crystal  case  method  remark  thermodynamic threshold energy at 0 K [eV]
production of NH2⁻ plus Rh(NH2) by dissociative attachment of a free electron to vapor-phase Rh(NH2)2  -  r²SCAN-D4//ωB97X-D3(BJ)  not checked against measurements  2.37
the gas-phase dissociative electron attachment e⁻ + SbF3 → SbF2⁻ + F  -  CCSD(T)//ωB97X-D3(BJ)  not checked against measurements  3.65
the gas-phase ion-pair formation e⁻ + Si3Cl8 → Si(SiCl3)Cl2⁺ + SiCl3⁻ + e⁻  parent molecule: octachlorotrisilane  B2GP-PLYP-D3(BJ)//ωB97X-D3(BJ)  not checked against measurements  7.89
gas-phase electron-impact dissociative ionization Hf(SiH3)4 + e⁻ → Hf(SiH3)3⁺ (rearranged) + SiH3 + 2e⁻  -  PBE0-D3(BJ)//ωB97X-D3(BJ)  not checked against measurements  9.15
gas-phase dissociative ionization e⁻ + Sn(OH)(OiPr) → Sn(OH) + OiPr⁺ (rearranged) + 2 e⁻  -  ωB97M-V//ωB97X-D3(BJ)  not checked against measurements  9.12
the gas-phase dissociative ionization e⁻ + MgBr → Mg⁺ + Br + 2 e⁻  -  CCSD(T)//ωB97X-D3(BJ)  not checked against measurements  10.21
the gas-phase ion-pair formation e⁻ + CdH → Cd⁺ + H⁻ + e⁻  -  r²SCAN-D4//ωB97X-D3(BJ)  not checked against measurements  9.09
gas-phase EI fragmentation pathway La(SiH3)Cl2 + e⁻ → La(SiH3)Cl + Cl⁺ + 2e⁻  -  r²SCAN-D4//ωB97X-D3(BJ)  not checked against measurements  18.29
electron-impact ion-pair formation from gas-phase Mo(CO) giving CO⁺ + Mo⁻  -  r²SCAN-D4//ωB97X-D3(BJ)  not checked against measurements  14.15
dissociation of an isolated TiH2F molecule into TiHF and H⁻ upon capture of a free electron  -  CCSD(T)//ωB97X-D3(BJ)  not checked against measurements  2.07
the gas-phase dissociative ionization e⁻ + HNEtMe → CH3NHCHCH3⁺ + H + 2 e⁻  parent molecule: ethylmethylamine  CCSD(T)//ωB97X-D3(BJ)  -  9.17
gas-phase dissociative ionization e⁻ + AsCl2(SMe) → AsCl(SMe) + Cl⁺ + 2 e⁻  -  CCSD(T)//ωB97X-D3(BJ)  not checked against measurements  16.07
gas-phase dissociative ionization e⁻ + ZrCl2(OEt) → ZrCl(OEt) + Cl⁺ + 2 e⁻  -  PBE0-D3(BJ)//ωB97X-D3(BJ)  not checked against measurements; a ground state's spin is unsure  18.30
the gas-phase ion-pair formation e⁻ + TiMe3 → TiMe2⁺ + CH3⁻ + e⁻  -  PBE0-D3(BJ)//ωB97X-D3(BJ)  not checked against measurements  9.42
gas-phase dissociative electron attachment e⁻ + TeCl(NEtMe) → TeCl⁻ + NEtMe  -  ωB97M-V//ωB97X-D3(BJ)  not checked against measurements  -0.40
gas-phase ion-pair formation e⁻ + PH2(OiPr) → PH(OiPr)⁺ + H⁻ + e⁻  -  CCSD(T)//ωB97X-D3(BJ)  not checked against measurements  10.08